| Crystal | Symmetry | Method | Reflectance (450 nm) [%] | Reflectance (550 nm) [%] | Reflectance (633 nm) [%] | Reflectance (650 nm) [%] |
|---|---|---|---|---|---|---|
| Ti4C | R-3m | DFT (r2SCAN) | 45 | 45 | 46 | 47 |
| In3AuPd2Sc3 | P-62m | DFT (r2SCAN) | 45 | 58 | 63 | 63 |
| La3Ir3Ga8 | Immm | DFT (r2SCAN) | 49 | 55 | 55 | 55 |
| ordered Hf0.5Zr0.375Ti0.125 | Pmm2 | DFT (r2SCAN) | 55 | 60 | 60 | 60 |